According to r2SCAN meta-GGA, Ru2WNb4Mg4Na (P4/mmm) has a shear modulus of 45 GPa and a Young's modulus of 111 GPa.

At the r2SCAN meta-GGA level, Sn2Hf3B3 (P-6m2) shows a shear modulus of 110 GPa and a Young's modulus of 264 GPa.

According to r2SCAN meta-GGA, Ac2B15 (R-3m) has a shear modulus of 138 GPa and a Young's modulus of 324 GPa.

According to r2SCAN meta-GGA, GeSi38BC39As (P1) has a shear modulus of 199 GPa and a Young's modulus of 459 GPa.

According to r2SCAN+U, CoMgO3 (P-1) has a shear modulus of 100 GPa and a Young's modulus of 254 GPa.

According to r2SCAN meta-GGA, Ta2W6CoAl (P2/m) has a shear modulus of 119 GPa and a Young's modulus of 309 GPa.

At the r2SCAN meta-GGA level, ZnCs3F5 (I4/mcm) shows a shear modulus of 12 GPa and a Young's modulus of 31 GPa.

According to r2SCAN meta-GGA, HgNi2Ti (Pmma) has a shear modulus of 44 GPa and a Young's modulus of 122 GPa.

According to r2SCAN meta-GGA, Rh4Zr3Te4 (P-43m) has a shear modulus of 46 GPa and a Young's modulus of 122 GPa.

At the r2SCAN meta-GGA level, Ni14CrSi (Pmmm) shows a shear modulus of 97 GPa and a Young's modulus of 252 GPa.

At the DFT (PBEsol) level, orthorhombic Mo3Y2O12 (Pbcn) shows a shear modulus of 17 GPa and a Young's modulus of 44 GPa.

According to r2SCAN meta-GGA, Ba2Sr2Be2(CN2)3N2 (P4/mbm) has a shear modulus of 43 GPa and a Young's modulus of 110 GPa.

According to r2SCAN meta-GGA, Co4Ga3Ge (Im-3m) has a shear modulus of 83 GPa and a Young's modulus of 217 GPa.

At the DFT (PBEsol) level, KLa2Te3 (P63/mmc) shows a shear modulus of 17 GPa and a Young's modulus of 45 GPa.

At the r2SCAN+D4 level, ScSeCl (Pmmn) shows a shear modulus of 18 GPa and a Young's modulus of 45 GPa.

According to r2SCAN meta-GGA, NbO(PO4) (P4/n) has a shear modulus of 59 GPa and a Young's modulus of 134 GPa.